DFT results

With LAK on r2SCAN geometries, we obtain for an O atom (bonded to 2 Ga and 1 Zn; to 1 In, 2 Ga and 1 Zn without the defect; 1.93 Å from the defect) at an O vacancy (charge +2; the missing O was bonded to 1 In and 3 Ga; nearest metals Ga at 2.1 Å, Ga at 2.2 Å, Ga at 2.3 Å, In at 2.5 Å and Ga at 3.1 Å) in amorphous In-Ga-Zn-O (In:Ga:Zn = 1:4:1) (remark: such values missed their lab check; a learned potential made the glass; includes a lasting rearrangement of the glass) a NQCC C_Q for ¹⁷O of 4.90 MHz.

Calculations on an O atom (bonded to 2 In and 1 Ga; 2.94 Å from the defect) at an O vacancy (charge 0; the missing O was bonded to 2 In and 2 Zn; nearest metals In at 1.3 Å, Zn at 2.1 Å, In at 2.4 Å, Zn at 3.1 Å and Zn at 3.1 Å) in amorphous In-Ga-Zn-O (In:Ga:Zn = 2:1:3) with HSE06 on r2SCAN geometries (remark: such values missed their lab check; a learned potential made the glass) yield a NQCC C_Q for ¹⁷O of 4.86 MHz.

Calculations on an O atom (bonded to 2 In and 2 Zn at 2.06 to 2.20 Å) in amorphous In-Ga-Zn-O (In:Ga:Zn = 5:1:6) (defect-free, quenched sample 5) with HSE06 on r2SCAN geometries (remark: such values missed their lab check; a learned potential made the glass) yield a NQCC C_Q for ¹⁷O of 5.25 MHz.

With HSE06 on r2SCAN geometries, we obtain for an O atom (bonded to 3 Ga; 2.91 Å from the defect) at an O vacancy holding two H (charge +2; as one H on metal and a hydroxyl; the missing O was bonded to 3 Ga; nearest metals Ga at 1.7 Å, Ga at 2.1 Å, Ga at 2.9 Å, Ga at 3.3 Å and Ga at 3.4 Å) in non-crystalline Ga2O3 (remark: such values missed their lab check; a learned potential made the glass) a NQCC C_Q for ¹⁷O of 6.45 MHz.

With LAK on r2SCAN geometries, we obtain for an O atom (bonded to 1 Ga and 3 Zn; 3.27 Å from the defect) at interstitial H (charge +1; as a hydroxyl; nearest metals Ga at 2.4 Å, Zn at 2.4 Å, Ga at 2.6 Å, Ga at 3.1 Å and Ga at 3.3 Å) in amorphous Ga-Zn oxide (Ga:Zn = 2:1) (remark: such values missed their lab check; a learned potential made the glass) a NQCC C_Q for ¹⁷O of -3.23 MHz.

With r²SCAN, we obtain for an O atom (bonded to 1 In and 2 Ga at 1.84 to 2.16 Å) in amorphous indium gallium oxide with an atomic In:Ga ratio of 1:5 (defect-free, quenched sample 4) (remark: such values missed their lab check; a learned potential made the glass) a NQCC C_Q for ¹⁷O of 5.94 MHz and an asymmetry parameter η of the electric field gradient tensor of 0.35.

Calculations on an O atom (bonded to 2 Ga and 1 Zn; 2.90 Å from the defect) at interstitial H (charge -1; as H on metal; nearest metals Ga at 1.6 Å, Ga at 2.5 Å, Zn at 2.7 Å, Ga at 2.8 Å and Zn at 3.0 Å) in amorphous gallium zinc oxide with an atomic Ga:Zn ratio of 1:1 with LAK on r2SCAN geometries (remark: such values missed their lab check; a learned potential made the glass; usually not the lowest form at this charge; includes a lasting rearrangement of the glass) yield a NQCC C_Q for ¹⁷O of 4.76 MHz.

With r²SCAN, we obtain for an O atom (bonded to 3 Ga; 2.84 Å from the defect) at two interstitial H from a split H2 (charge 0; as one H on metal and a hydroxyl; the metals nearest to either H are Ga at 1.6 Å, Ga at 2.4 Å, Ga at 2.5 Å, Zn at 2.8 Å and Ga at 3.0 Å) in amorphous gallium zinc oxide with an atomic Ga:Zn ratio of 5:1 (remark: such values missed their lab check; a learned potential made the glass) a NQCC C_Q for ¹⁷O of 3.13 MHz and an asymmetry parameter η of the electric field gradient tensor of 0.23.

Calculations on an O atom (bonded to 1 In and 2 Ga; 3.26 Å from the defect) at an O vacancy (charge 0; the missing O was bonded to 2 In and 1 Ga; nearest metals Ga at 1.6 Å, In at 2.0 Å, In at 2.6 Å, In at 3.1 Å and In at 3.4 Å) in amorphous indium gallium oxide with an atomic In:Ga ratio of 2:1 with HSE06 on r2SCAN geometries (remark: such values missed their lab check; a learned potential made the glass) yield a NQCC C_Q for ¹⁷O of 4.63 MHz.

With LAK on r2SCAN geometries, we obtain for an O atom (bonded to 2 In and 1 Zn; to 2 In, 1 Ga and 1 Zn without the defect; 2.80 Å from the defect) at an O vacancy (charge +2; the missing O was bonded to 3 In and 1 Zn; nearest metals Zn at 2.4 Å, In at 2.4 Å, In at 2.5 Å, In at 2.7 Å and In at 2.9 Å) in amorphous In-Ga-Zn-O (In:Ga:Zn = 1:3:6) (remark: such values missed their lab check; a learned potential made the glass; includes a lasting rearrangement of the glass) a NQCC C_Q for ¹⁷O of 3.31 MHz.

Calculations on an O atom (bonded to 2 In, 1 Ga and 1 Zn; 2.68 Å from the defect) at an O vacancy (charge 0; the missing O was bonded to 2 In and 2 Ga; nearest metals Ga at 1.6 Å, In at 1.8 Å, In at 2.5 Å, Ga at 2.8 Å and Zn at 2.9 Å) in amorphous In-Ga-Zn-O (In:Ga:Zn = 2:3:1) with r²SCAN (remark: such values missed their lab check; a learned potential made the glass) yield a NQCC C_Q for ¹⁷O of 4.76 MHz and an asymmetry parameter η of the electric field gradient tensor of 0.40.

With HSE06 on r2SCAN geometries, we obtain for an O atom (bonded to 2 In and 2 Zn at 2.02 to 2.31 Å) in amorphous indium zinc oxide with an atomic In:Zn ratio of 1:3 (defect-free, quenched sample 6) (remark: such values missed their lab check; a learned potential made the glass) a NQCC C_Q for ¹⁷O of 3.96 MHz.

Calculations on an O atom (bonded to 1 In and 2 Ga; to 2 In and 2 Ga without the defect; 3.73 Å from the defect) at an O vacancy (charge +2; the missing O was bonded to 3 In and 1 Ga; nearest metals In at 2.3 Å, In at 2.3 Å, Ga at 2.5 Å, In at 2.9 Å and Ga at 3.6 Å) in amorphous indium gallium oxide with an atomic In:Ga ratio of 1:2 with HSE06 on r2SCAN geometries (remark: such values missed their lab check; a learned potential made the glass; includes a lasting rearrangement of the glass) yield a NQCC C_Q for ¹⁷O of 6.04 MHz.

With LAK on r2SCAN geometries, we obtain for an O atom (bonded to 4 Zn; 3.11 Å from the defect) at interstitial H (charge +1; as a hydroxyl; nearest metals Zn at 2.5 Å, Zn at 2.5 Å, Ga at 2.7 Å, Zn at 2.9 Å and Zn at 3.3 Å) in amorphous Ga-Zn oxide (Ga:Zn = 1:5) (remark: such values missed their lab check; a learned potential made the glass) a NQCC C_Q for ¹⁷O of 2.83 MHz.

Calculations on an O atom (bonded to 1 In and 3 Zn at 1.98 to 2.15 Å) in amorphous indium zinc oxide with an atomic In:Zn ratio of 1:5 (defect-free, quenched sample 3) with HSE06 on r2SCAN geometries (remark: such values missed their lab check; a learned potential made the glass) yield a NQCC C_Q for ¹⁷O of 2.50 MHz.

With r²SCAN, we obtain for an O atom (bonded to 4 In; 3.64 Å from the defect) at interstitial H (charge +1; as a hydroxyl; nearest metals In at 2.6 Å, Ga at 2.7 Å, In at 2.7 Å, In at 2.9 Å and In at 3.0 Å) in amorphous In-Ga-Zn-O (In:Ga:Zn = 3:1:1) (remark: such values missed their lab check; a learned potential made the glass) a NQCC C_Q for ¹⁷O of -3.32 MHz and an asymmetry parameter η of the electric field gradient tensor of 0.43.

Calculations on an O atom (bonded to 1 Ga and 2 Zn; 3.19 Å from the defect) at an O vacancy with one H 2.6 Å away (charge -1; as H on metal; the missing O was bonded to 4 Zn; the metals nearest to the vacant site are Zn at 1.5 Å, Zn at 1.6 Å, Zn at 1.8 Å, Zn at 2.1 Å and Zn at 3.5 Å) in amorphous gallium zinc oxide with an atomic Ga:Zn ratio of 1:2 with r²SCAN (remark: such values missed their lab check; a learned potential made the glass; metals trap two of the electrons, and in HSE06 such forms are almost never as stable as charge +1) yield a NQCC C_Q for ¹⁷O of 5.14 MHz and an asymmetry parameter η of the electric field gradient tensor of 0.16.

Calculations on an O atom (bonded to 1 In and 2 Ga; 2.74 Å from the defect) at an O vacancy holding one H (charge +1; as H on metal; the missing O was bonded to 1 In, 1 Ga and 2 Zn; nearest metals Ga at 1.8 Å, Zn at 2.2 Å, In at 2.5 Å, Zn at 2.9 Å and Ga at 3.2 Å) in amorphous In-Ga-Zn-O (In:Ga:Zn = 1:1:2) with r²SCAN (remark: such values missed their lab check; a learned potential made the glass) yield a NQCC C_Q for ¹⁷O of 5.79 MHz and an asymmetry parameter η of the electric field gradient tensor of 0.43.

With HSE06 on r2SCAN geometries, we obtain for an O atom (neighbours Zn at 1.88 Å (which has 4 O), Zn at 2.02 Å (4 O), Zn at 2.03 Å (4 O), In at 2.31 Å (4 O); 2.54 Å from the defect) at an O vacancy holding one H (charge -1; as H on metal; the missing O was bonded to 2 In, 1 Ga and 1 Zn; nearest metals In at 1.8 Å, Zn at 1.9 Å, Ga at 2.3 Å, In at 2.6 Å and Zn at 3.0 Å) in non-crystalline InGaZnO4 (remark: such values missed their lab check; a learned potential made the glass; it may ionize in a larger cell; metals trap two of the electrons, and in HSE06 such forms are almost never as stable as charge +1) a NQCC C_Q for ¹⁷O of 3.15 MHz and an asymmetry parameter η of the electric field gradient tensor of 0.84.

Calculations on an O atom (bonded to 2 In, 1 Ga and 1 Zn; 3.84 Å from the defect) at an O vacancy (charge 0; the missing O was bonded to 1 In, 1 Ga and 2 Zn; nearest metals In at 1.7 Å, Zn at 1.9 Å, Zn at 2.2 Å, Ga at 2.6 Å and In at 3.6 Å) in amorphous In-Ga-Zn-O (In:Ga:Zn = 3:2:1) with LAK on r2SCAN geometries (remark: such values missed their lab check; a learned potential made the glass; includes a lasting rearrangement of the glass) yield a NQCC C_Q for ¹⁷O of -2.60 MHz.

With r²SCAN, we obtain for an O atom (bonded to 3 In and 1 Ga; 3.92 Å from the defect) at an O vacancy (charge 0; the missing O was bonded to 3 In and 1 Ga; nearest metals In at 1.8 Å, In at 2.0 Å, Ga at 2.1 Å, In at 2.7 Å and Ga at 3.7 Å) in amorphous In-Ga oxide (In:Ga = 3:1) (remark: such values missed their lab check; a learned potential made the glass; it may ionize in a larger cell) a NQCC C_Q for ¹⁷O of -2.14 MHz and an asymmetry parameter η of the electric field gradient tensor of 0.12.

With HSE06 on r2SCAN geometries, we obtain for an O atom (bonded to 2 In and 2 Zn; 3.09 Å from the defect) at an O vacancy holding two H (charge 0; as two H on metals; the missing O was bonded to 2 In and 2 Zn; nearest metals Zn at 2.0 Å, In at 2.1 Å, Zn at 2.5 Å, In at 2.7 Å and In at 3.4 Å) in amorphous indium zinc oxide with an atomic In:Zn ratio of 1:1 (remark: such values missed their lab check; a learned potential made the glass; the structure isn't a minimum in HSE06) a NQCC C_Q for ¹⁷O of 3.26 MHz.

Calculations on an O atom (bonded to 3 In; 2.35 Å from the defect) at an O vacancy (charge +2; the missing O was bonded to 4 In; nearest metals In at 2.1 Å, In at 2.3 Å, In at 2.5 Å, In at 2.6 Å and In at 3.3 Å) in amorphous indium zinc oxide with an atomic In:Zn ratio of 2:1 with HSE06 on r2SCAN geometries (remark: such values missed their lab check; a learned potential made the glass) yield a NQCC C_Q for ¹⁷O of 5.24 MHz.

Calculations on an O atom (bonded to 4 In; 2.70 Å from the defect) at interstitial H (charge -1; as H on metal; nearest metals Zn at 1.8 Å, In at 2.0 Å, Zn at 2.8 Å, Zn at 3.0 Å and In at 3.0 Å) in amorphous indium zinc oxide with an atomic In:Zn ratio of 1:2 with LAK on r2SCAN geometries (remark: such values missed their lab check; a learned potential made the glass; usually not the lowest form at this charge; the sign means little, as η is near 1) yield a NQCC C_Q for ¹⁷O of -1.72 MHz.

Calculations on an O atom (bonded to 4 In; 3.12 Å from the defect) at an O vacancy (charge 0; the missing O was bonded to 3 In and 1 Zn; nearest metals In at 2.0 Å, In at 2.2 Å, In at 2.5 Å, Zn at 3.3 Å and In at 3.5 Å) in amorphous indium zinc oxide with an atomic In:Zn ratio of 5:1 with r²SCAN (remark: such values missed their lab check; a learned potential made the glass; it may ionize in a larger cell) yield a NQCC C_Q for ¹⁷O of -1.28 MHz and an asymmetry parameter η of the electric field gradient tensor of 0.53.

With LAK on r2SCAN geometries, we obtain for an O atom (bonded to 1 In, 1 Ga and 1 Zn; 2.74 Å from the defect) (the higher in coupling of 2 such) at an O vacancy (charge +2; the missing O was bonded to 2 Ga and 1 Zn; nearest metals Ga at 2.0 Å, Zn at 2.2 Å, Ga at 2.2 Å, Ga at 2.9 Å and Ga at 2.9 Å) in amorphous In-Ga-Zn-O (In:Ga:Zn = 1:3:2) (remark: such values missed their lab check; a learned potential made the glass) a NQCC C_Q for ¹⁷O of 5.98 MHz.

With HSE06 on r2SCAN geometries, we obtain for an O atom (bonded to 2 In and 1 Ga; 2.91 Å from the defect) at an O vacancy (charge 0; the missing O was bonded to 1 In and 2 Ga; nearest metals In at 1.6 Å, Ga at 1.7 Å, Ga at 2.2 Å, Zn at 3.4 Å and Zn at 3.5 Å) in amorphous In-Ga-Zn oxide (In:Ga:Zn = 2:1:1) (remark: such values missed their lab check; a learned potential made the glass) a NQCC C_Q for ¹⁷O of 5.34 MHz.

Calculations on an O atom (bonded to 2 In and 2 Ga at 1.89 to 2.30 Å) in amorphous In-Ga oxide (In:Ga = 1:1) (defect-free, quenched sample 6) with HSE06 on r2SCAN geometries (remark: such values missed their lab check; a learned potential made the glass) yield a NQCC C_Q for ¹⁷O of -3.46 MHz.

Calculations on an O atom (bonded to 1 In and 3 Zn; 3.23 Å from the defect) at an O vacancy with one H 4.0 Å away (charge -1; as H on metal; the missing O was bonded to 2 In and 2 Zn; the metals nearest to the vacant site are In at 1.3 Å, In at 1.7 Å, In at 2.8 Å, Zn at 3.8 Å and Ga at 3.8 Å) in amorphous In-Ga-Zn oxide (In:Ga:Zn = 3:1:2) with HSE06 on r2SCAN geometries (remark: such values missed their lab check; a learned potential made the glass; metals trap two of the electrons, and in HSE06 such forms are almost never as stable as charge +1) yield a NQCC C_Q for ¹⁷O of -2.70 MHz.